[LAK with a full core hole on r2SCAN geometries] amorphous In-Ga-Zn-O (In:Ga:Zn = 2:1:3), O atom (neighbours Zn at 2.01 Å (which has 4 O), In at 2.14 Å (5 O), In at 2.14 Å (5 O), In at 2.37 Å (5 O)), quenched structure 2, no defects, broadening of 1 eV, energy axis shifted so the ZnO peak matches experiment (remark: such values missed their lab check; a learned potential made the glass): onset of the O K-edge absorption (where the cross-section reaches 0.25 Mb) = 531.59 eV, centroid of the O K-edge absorption (over 528 to 548 eV) = 537.97 eV, peak energy of the O K-edge absorption (1st of 3 peaks) = 532.9 eV, peak energy of the O K-edge absorption (2nd of 3 peaks) = 537.0 eV, peak energy of the O K-edge absorption (3rd of 3 peaks) = 539.0 eV
[rev-vdW-DF2] the reaction SiH2I2* → SiH2I* + I* on Mo(111) (remark: this method missed its lab check; it probably has a faster way to split; the saddle is mainly another motion than the bond's breaking; a reactant or product has no intact minimum; further bonds break past the saddle): activation barrier from the adsorbed reactant = 0.01 eV, energy of the transition state relative to the gas-phase reactant = -1.26 eV
[r2SCAN with HSE06 band edges] zincblende cadmium sulphide (F-43m), iridium dopant on a cadmium site, under the most favourable growth conditions for the dopant, Δμ_Ir = 0 eV and Δμ_Cd = -0.73 eV relative to the elemental phases (remark: an unsure finite-size correction; not checked against measurements): formation energy with Fermi level at valence band top (charge +3) = 0.81 eV
[r²SCAN] α-aluminum oxide, fluorine dopant on an oxygen site, total magnetization (μB): 0 for q = +1, 1 for q = 0 (remark: one charge is never the lowest (negative U); one charge would lose its carrier to a band; this method missed its lab check): transition level above valence band (+1/0) = 7.26 eV, transition level below conduction band (+1/0) = -0.10 eV